Within DFT (r2SCAN), Ag2AlBSe4 (space group I-4) (remark: doubtful: the cell and its end members may not have kept one structure) is found to have an excess enthalpy over a mechanical mixture of I-42d AgAlSe2 and I-42d AgBSe2 of 8.875 meV atom⁻¹.